Calculated properties

[r²SCAN+D3(BJ)] Li2LaAlO4 (space group I-42m), (110)-plane biaxial strain: +2.4%, cell clamped out of plane: static dielectric constant κ = 15.2
[LDA] Mo2Si (space group I4/mcm), +3.6% [100]/[001] shear strain: DOS near E_F (about ±0.2 eV) = 0.801 states/eV per atom
[PBEsol] TaWMo2P4 (space group Fmm2): θ_D^el = 518.1 K
[PBEsol] AuIn2Pd2Sb (space group R-3m): DOS near E_F (about ±0.2 eV) = 0.488 states/eV per atom, polarization-averaged intraband plasma energy = 5.897 eV, Drude ħω_p (ab-plane component) = 6.591 eV, intraband plasma frequency ω_p (E ∥ c) = 4.173 eV, (ρλ)_avg over directions = 10.81 10⁻¹⁶ Ω m², in-plane ρ_0 × λ (⊥ c) = 9.466 10⁻¹⁶ Ω m²
[HSE06] ScAu4 (space group I4/m), uniaxial [110] strain of +2.4%: DOS near E_F (about ±0.2 eV) = 0.231 states/eV per atom, E(ε) − E(0) = 3.601 meV atom⁻¹, uniaxial stress (tension positive) = 2.641 GPa
[rVV10] AgCuCl6 (space group R-3): calculated E_gap = 0.00 eV
[PET-OMAD-S (machine-learned potential)] Sc6BiSbPS3 (space group C2): formation energy per atom = -1.52 eV/atom
[mBEEF] Sr4ZnIn (space group P4/mmm), uniaxial [001] strain of +1.2%: calculated E_gap = 0.00 eV
[rVV10] BeSe (space group P4/nmm), +0.5% uniaxial strain along [100]: E(ε) − E(0) = 0.161 meV atom⁻¹, uniaxial stress (tension positive) = 0.583 GPa
[r2SCAN] Gd3ScO (space group Pm-3m), ε_biax = -1.2% in the (001) plane (remark: not the ground state): net magnetic moment μ = 4.88 μ_B/atom
[QSGW] BeHg4Se5 (space group I-4): calculated smallest valence-to-conduction band gap at the same k-point = 0.785 eV
[HISS] HfZr2Au (space group P4/mmm): min. optical phonon freq. at Γ (imag. as negative) = 76.29 cm⁻¹
[EAM (force field)] Ti2Al (space group P-62m): average volume per atom = 17.7 Å^3/atom
[SCAN+rVV10] Sr2SnPbSi (space group Pm), ε_biax = -2.4% in the (010) plane: calculated E_gap = 0.00 eV
[HSE06] NaSr2LaTe4 (space group P2/m): calculated smallest valence-to-conduction band gap at the same k-point = 1.681 eV
[rVV10] Ge2TeSe4S2 (space group C2), uniaxial [010] strain of -3%: average volume per atom = 24.3 Å^3/atom